SOGGA11 gives a substitutional rhodium impurity at the gallium site (Rh_Ga) (6-fold site) in beta-gallium oxide (1-in-12 replacement) (remark: doubtful: it includes the strain energy of another functional's geometry) an energy of substitution of 3.02 eV.